compound & space group & case & theory & remark & ΔH_sol (elemental solute reference) [eV] \\
\hline
Mo6SbS8 & R-3, #148 & single palladium impurity atom & r2SCAN meta-GGA & it replaces Sb; with a chemical potential of -0.11 eV for the replaced atom & -0.46 \\
Fe2AlB2 & Cmmm, #65 & dilute O_B & r2SCAN meta-GGA & with a chemical potential of -0.44 eV for the replaced atom & 0.46 \\
Li15Pd4 & I-43d, #220 & single bismuth impurity atom & r2SCAN meta-GGA & it replaces Pd; with a chemical potential of -1.1 eV for the replaced atom & -2.02 \\
ZrTiN2 & P4/mmm & dilute Si solute & r2SCAN meta-GGA & it replaces Zr; with a chemical potential of -2.88 eV for the replaced atom & 1.16 \\
Sr2CoScAsO3 & P4/nmm, #129 & single aluminum impurity atom & r2SCAN meta-GGA & it replaces Sc; with a chemical potential of -4.69 eV for the replaced atom & -3.58 \\
CePd2Si2 & I4/mmm & dilute Ni solute & r2SCAN meta-GGA & it replaces Pd; with a chemical potential of -1.18 eV for the replaced atom & -0.68 \\
WMo & Fd-3m, #227 & single aluminum impurity atom & r2SCAN meta-GGA & it replaces W; with a chemical potential of 0.0 eV for the replaced atom & -0.28 \\
Ti4Ge3Si & P2_1/m, #11 & single phosphorus impurity atom & r2SCAN meta-GGA & it replaces Ge; with a chemical potential of 0.0 eV for the replaced atom & -0.87 \\